Calculated properties

the reaction H2O* → OH* + H* on Rh(211) precovered with 1.7 (EtCp) per nm² (1.78 nm² cell) was studied in RPBE//rev-vdW-DF2, where its reaction barrier measured from the adsorbed reactant equals 0.91 eV and its reverse activation barrier from the separately adsorbed products equals 1.28 eV.

the reaction Ir(chd)* → Ir* + chd* on Ir(211) (chd: 1,3-cyclohexadiene) was studied in optB88-vdW//rev-vdW-DF2 (remark: the same calculation in rev-vdW-DF2 missed its lab check; the barrier may be too low, as DFT didn't follow the whole path; the barrier may be far too high, as the path may not begin at the reactant's lowest pose; the saddle is mainly another motion than the bond's breaking), where its reaction barrier measured from the adsorbed reactant equals 0.97 eV.